Calculations on the TS of the protolysis InF$_3$(g) + PH$_3$(g) → In(PH$_2$)F$_2$(g) + HF(g) (on the singlet surface) with ωB97X-D3(BJ) yield a distance between the In and F atoms of the bond being broken of 2.16 Å, a Mayer bond order (MBO) of the In–F bond being broken of 0.42, a distance between the H and P atoms of the bond being broken of 1.62 Å, a Mayer bond order (MBO) of the H–P bond being broken of 0.60, a distance between the In and P atoms of the bond being made of 2.49 Å and a Mayer's bond order for the nascent indium-phosphorus bond of 0.78. Calculations on Si-site Ga paired with Si-site As in low quartz (SiO$_2$) (charge -1, spin 1/2, about C1 symmetry, nucleus: O with 1 Si at 1.62 Å and 1 As at 1.75 Å, 1.75 Å from the atom with the most spin) with DD-PBE0 on HSE06 geometries (remark: this charge is never the stable one) yield a ¹⁷O isotropic hyperfine coupling constant of -37.1 MHz, an anisotropic ¹⁷O hyperfine coupling constant b (A∥ = a + 2b) of -6.83 MHz, a C$_Q$(¹⁷O) of -7.89 MHz and a Voronoi spin population of the atom of 0.036 electrons. With PW6B95-D3(BJ)//ωB97X-D3(BJ) (ωB97X-V for some structures), we obtain for the reactant complex of the gas-phase oxidative addition Ru(PhEt) + PH3 → RuH(PhEt)(PH2) (triplet; PhEt: ethylbenzene) (remark: not checked against measurements) a ΔH(298 K) relative to separated reactants of -143.5 kJ mol⁻¹. Calculations on Ga-site Zn paired with O-site C in beta-Ga$_2$O$_3$ (charge 0, spin 1/2, on the Ga site with 4 O at a mean 1.84 Å and the O site with 3 Ga at a mean 1.87 Å, about C1 symmetry, nucleus: Zn with 3 O at 1.88 to 1.95 Å and 1 C at 2.15 Å, part of the defect, 2.15 Å from the atom with the most spin) with r2SCAN on HSE06 geometries (remark: the isotropic part lacks core polarization) yield an isotropic hyperfine coupling constant of ⁶⁷Zn of 67.6 MHz and an axial component (A∥ − A$_{iso}$)/2 of the ⁶⁷Zn hyperfine tensor of 12.0 MHz. With r2SCAN meta-GGA, we obtain for an In atom (neighbours O at 2.10, 2.11, 2.17, 2.18, 2.19 and 2.21 Å; nearest metal Ga at 3.12 Å; 2.53 Å from the defect) at interstitial H (charge +1; as a hydroxyl; nearest metals In at 2.5 Å, Ga at 2.7 Å, In at 2.7 Å, In at 2.8 Å and Ga at 2.9 Å) in amorphous In-Ga oxide (In:Ga = 1:1) (remark: such values missed their lab check, which had only other elements; a learned potential made the glass) a ¹¹⁵In quadrupolar coupling constant C_Q of 106 MHz and an electric-field-gradient (EFG) asymmetry η of 0.67. Calculations on aqueous-phase [Sn(C$_{10}$H$_{12}$N$_2$O$_8$)(H$_2$O)$_2$] (square antiprismatic, singlet, ligand bound by 2 amine N and 4 carboxyl O; ligand, in any protonation state: ethylenediaminetetraacetate) with B3LYP-D4/C-PCM with no outer waters yield a shortest Sn–O(carboxyl) bond length of 2.119 Å, a length of the longest tin–carboxyl oxygen bond of 2.139 Å, a r(Sn–N_amine) of 2.411 Å, a minimum Sn–O(H2O) bond distance of 2.354 Å and a length of the longest tin–water bond of 2.359 Å. Calculations on Hf-site Sc paired with O-site C in monoclinic HfO$_2$ (charge +1, spin 1, on the O site with 3 Hf at a mean 2.08 Å, about C1 symmetry, nucleus: Sc with 6 O at 2.06 to 2.19 Å and 1 C at 2.31 Å, part of the defect, 2.31 Å from the atom with the most spin) with DD-PBE0 on HSE06 geometries (remark: transition-metal guests' couplings missed their lab check; the ground state is unsure) yield a ⁴⁵Sc isotropic hfc constant of 6.11 MHz and an axial ⁴⁵Sc HFC parameter b (A$_∥$ = A$_{iso}$ + 2b) of 7.46 MHz. With harmonic transition-state theory on rev-vdW-DF2, we obtain for the reaction SiH4* → SiH3* + H* on Si-terminated Mo3Si(110) precovered with 6.7 I per nm² (1.35 nm² cell) (remark: this method missed its lab check on clean surfaces' barriers; the layer rearranges into a higher form than its reference, and a lower one may exist) a common logarithm of the rate constant of the back reaction in s⁻¹ per site, at 300 °C and unit coverages of 9.1 and a log10 of the probability of reaction per impinging gas molecule at 300 °C, provided the layer does not block it of -8.6. With rev-vdW-DF2, we obtain for the loss of one H atom from adsorbed CH$_3$CH$_2$OH to the Pt(111) surface, leaving CH$_2$CH$_2$OH* and H* (remark: not checked against measurements) a ΔE$_{rxn}$ (species adsorbed separately) of -0.12 eV. With r2SCAN+rVV10, we obtain for the ligand transfer F* + Si(CH3)4 → CH3* + SiF(CH3)3, which hands CH3 to a top Sn atom (originally bonded to 5 O and 1 F) on fluorinated rutile SnO$_2$(110) slab with 9.3 surface F per nm² (surface area of 1.29 nm² per cell) (remark: not checked against measurements; sensitive to the slab's thickness) an adsorption energy of the reactant in the initial state, negative when bound of -0.51 eV, a ΔE from separated reactants to adsorbed products, prior to desorption of -0.78 eV and a net reaction energy including product desorption, relative to the separated reactants, for the lowest-energy surface form found of -1.14 eV. Calculations on an In atom (bonded to 5 O; 3.38 Å from the defect) at an O vacancy with one H 2.5 Å away (charge -1; as H on metal; the missing O was bonded to 1 In and 3 Zn; the metals nearest to the vacant site are In at 1.6 Å, Zn at 1.8 Å, Zn at 1.8 Å, Zn at 2.1 Å and In at 3.4 Å) in amorphous In-Zn oxide (In:Zn = 1:2) with LAK on r2SCAN geometries (remark: such values missed their lab check, which had only other elements; a learned potential made the glass; it may ionize in a larger cell; metals trap two of the electrons, and in HSE06 such forms are almost never as stable as charge +1) yield a ¹¹⁵In quadrupolar coupling constant C_Q of -265 MHz. Calculations on B on C's site next to Mg on Si's site in 4H-SiC (P63mc) (on the hexagonal site of Si and the quasi-cubic site of C, net spin 1 μB at charge 0 and 0 μB at charge -1) with DD-r2SCAN (remark: one charge is never the lowest (negative U); such values missed their lab check) yield an energy released on relaxing charge state 0 from the equilibrium geometry of charge state -1 to its own of 0.31 eV, a Huang–Rhys factor S for relaxation in charge state 0 from the geometry of charge state -1 of 4.6, an effective phonon energy ħΩ in charge state 0, along the 0/-1 configuration coordinate of 56 meV, an energy released on relaxing charge state -1 from the equilibrium geometry of charge state 0 to its own of 0.39 eV, a Huang–Rhys factor S for relaxation in charge state -1 from the geometry of charge state 0 of 5.4 and an effective phonon energy ħΩ in charge state -1, along the 0/-1 configuration coordinate of 64 meV.